Simulation summary

RuSi (Pm$\bar{3}$m, #221), S at a vacancy trap on the Ru sublattice by r2SCAN (remark: not checked against measurements; the small cell strains the interstitial, raising its energy) => log₁₀(N$_{vac}$/N$_{host}$) for a trapped S fraction of 0.5 at T = 100 °C -48.5, log₁₀(N$_{vac}$/N$_{host}$) for a trapped S fraction of 0.5 at T = 400 °C -27.3, log₁₀(N$_{vac}$/N$_{host}$) for a trapped S fraction of 0.5 at T = 800 °C -17.4
amorphous HfO2 on amorphous InGaZnO4, O atom (bonded to 1 Zn at 1.96 Å and 2 Hf at 1.98 to 2.36 Å; 2.1 Å into the amorphous HfO2 from the interface) in a stack by HSE06 (remark: one small model of the interface) => net charge on O from ground-state IAO population analysis -0.94 e
the reaction AlHCl* → AlH* + Cl* on Ni(111) by rev-vdW-DF2 (remark: this method puts whole depositions too far uphill) => energy of reaction with all species adsorbed separately -0.22 eV
bare Co(0001), reaction Ru(tmm)(CO)3 → C7H5O3Ru* + H* (by C-H scission; Ru(tmm)(CO)3 = tricarbonyl(trimethylenemethane)ruthenium) at a full inhibitor layer of butanethiol (bound by BuSH → C4H9S* + ½ H2; 6.1 per nm²), less one molecule per cell,, 1.47 nm² cell by r²SCAN+rVV10 (remark: not checked against measurements) => reaction energy to the adsorbed products, relative to the separated reactants 0.81 eV
gaseous SeI3⁺, singlet, cation of: selenium triiodide by ωB97X-D3(BJ) => Se partial atomic charge (Hirshfeld) 0.32 e, partial charge per I atom (Hirshfeld) 0.23 e
polar orthorhombic (Pca21) Hf0.5Zr0.5O2 with In on 18.8% of the cation sites and compensating vacancies on 4.69% of the O sites, stress-free, one quasi-random Hf13Zr13In6O61 cell by r2SCAN (remark: not checked against measurements; the polar phase is strongly distorted; a more distorted form of the stress-free polar phase is lower) => lattice parameter a 5.221 Å, b lattice parameter 5.094 Å, c-axis length 5.106 Å
gas-phase reaction HfCl4 + Si(NH2)4 → Hf(NH2)Cl3 + SiCl(NH2)3, second reactant: a molecular model of an amino group; surface modeled: silicon nitride by transition-state theory with Eckart tunneling on r²SCAN-D4//ωB97X-D3(BJ) (remark: not checked against measurements; the pair has a much lower bound form, so the molecule may stay on the site instead; another of the model's groups binds in the highest saddle, which may lie too low; overstated, as the saddle lies below the reactants; the pair may be trapped as a complex) => log10 of the high-pressure-limit rate constant (cm³ molecule⁻¹ s⁻¹) at 100 °C -13.9, log10 of the high-pressure-limit rate constant (cm³ molecule⁻¹ s⁻¹) at 200 °C -14.4, log10 of the high-pressure-limit rate constant (cm³ molecule⁻¹ s⁻¹) at 300 °C -14.7, log10 of the high-pressure-limit rate constant (cm³ molecule⁻¹ s⁻¹) at 400 °C -14.9
O vacancy with added S near the amorphous Al$_2$O$_3$/amorphous In$_3$GaZn$_2$O$_8$ interface, in the amorphous In$_3$GaZn$_2$O$_8$, 0.4 Å away from interface 1 by HSE06 (remark: one site in one model; the passivant doesn't stay bonded at the defect) => spin-only total magnetic moment of the supercell, charge state +4 0.00 μB, nearest-neighbour distance of the S atom (S–O), q = +4 1.584 Å, IAO charge on the sulfur atom (q = +4) 0.83 e
perovskite-type SrTiO$_3$ in which gallium replaces 1 of the titanium atoms and fluorine replaces 1 of the oxygen atoms in 8 formula units, most stable configuration found, stress-free, Pm symmetry, pseudocubic setting (a ≤ b ≤ c) by LDA (remark: not checked against measurements) => lattice parameter a 3.833 Å, b-axis lattice constant 3.865 Å, cell length c 3.867 Å, formula unit volume V$_{fu}$ 57.29 Å³, average cation–anion–cation bond angle between linked octahedra 170.1 degrees
amorphous InGaZnO$_4$ (a-InGaZnO$_4$), In atom (neighbours O at 2.05, 2.11, 2.11, 2.21 and 2.38 Å; nearest metal Ga at 3.02 Å; 2.8 Å from the defect) at an O vacancy holding one H (charge 0; as H on metal; the missing O was bonded to 3 In and 1 Zn; nearest metals In at 2.1 Å, Zn at 2.3 Å, In at 2.5 Å, In at 2.8 Å and Ga at 3.0 Å) by r2SCAN (remark: not checked against measurements; a learned potential made the glass; this method's Ga and In couplings were 30 to 70% too small in two measured radicals; the isotropic part lacks core polarization; this form is never the stable one in HSE06) => isotropic ¹¹⁵In HFCC 149 MHz, smallest-magnitude principal value of the ¹¹⁵In hyperfine tensor 146 MHz, ¹¹⁵In HFCC (intermediate-magnitude principal component) 146 MHz, A$_{max}$(¹¹⁵In) (hyperfine principal value of largest magnitude) 155 MHz
AlCl3 on the (0001) surface of θ-TaN with a full NH layer in the positions of the next N, coverage 1.12 per nm², intact by rev-vdW-DF2 (remark: not checked against measurements; an idealized termination; counts from the monomer, though the vapour can be largely dimers; a bond of the surface opens) => ΔE$_{ads}$ (negative means binding) -1.80 eV
ZB GaN containing silicon dopants on 6.25% of cation sites and compensating cation vacancies at a site fraction of 2.08%, unstressed, disorder represented by a single Ga$_{44}$Si$_3$N$_{48}$ quasirandom cell by LDA (remark: the same calculation in HSE06 missed its lab check) => theoretical E$_g$ (counting any defect levels) 1.1 eV